Crystal & Method & Remark & Result \\
\hline
film of cubic IrAs3 (100) on cubic Si (100) & r²SCAN+rVV10 with HSE06 band edges & - & valence band offset Ev(IrAs3) − Ev(Si) 0.88 eV; conduction band offset Ec(IrAs3) − Ec(Si) 0.49 eV \\
P63/mmc InGaO3(10-12) on F-43m InSb(110) & r²SCAN+rVV10 with HSE06 band edges & - & valence band offset Ev(InGaO3) − Ev(InSb) -3.33 eV; conduction band offset Ec(InGaO3) − Ec(InSb) -0.12 eV \\
film of tetragonal ZnSiAs2 (110) on tetragonal AlInP2 (100) [zincblende (110)], fit 2 & r²SCAN+rVV10 & not checked against measurements & valence band offset Ev(ZnSiAs2) − Ev(AlInP2) 0.51 eV; conduction band offset Ec(ZnSiAs2) − Ec(AlInP2) 0.04 eV \\
film of tetragonal Ga2Te5 (100) on hexagonal BaAgP (0001) & r²SCAN+rVV10 with HSE06 band edges & - & valence band offset Ev(Ga2Te5) − Ev(BaAgP) -0.65 eV; conduction band offset Ec(Ga2Te5) − Ec(BaAgP) 0.11 eV \\
film of rhombohedral MoS2 (0001) on tetragonal Si3Ge (112) [diamond structure (110)] & r²SCAN+rVV10 with HSE06 band edges & - & valence band offset Ev(MoS2) − Ev(Si3Ge) -0.26 eV; conduction band offset Ec(MoS2) − Ec(Si3Ge) 0.33 eV \\
film of rhombohedral InBO3 (10-11) on rhombohedral Ga2O3 (01-12) & r²SCAN+rVV10 with HSE06 band edges & - & valence band offset Ev(InBO3) − Ev(Ga2O3) 0.01 eV; conduction band offset Ec(InBO3) − Ec(Ga2O3) 0.14 eV \\
film of tetragonal InGaP2 (100) [zincblende (110)] on tetragonal AlInAs2 (112) [zincblende (110)], fit 3 & r²SCAN+rVV10 & not checked against measurements & valence band offset Ev(InGaP2) − Ev(AlInAs2) -0.19 eV; conduction band offset Ec(InGaP2) − Ec(AlInAs2) 0.06 eV \\
film of hexagonal MoS2 (0001) on orthorhombic PbBr2 (001) & r²SCAN+rVV10 with HSE06 band edges & - & valence band offset Ev(MoS2) − Ev(PbBr2) 1.31 eV \\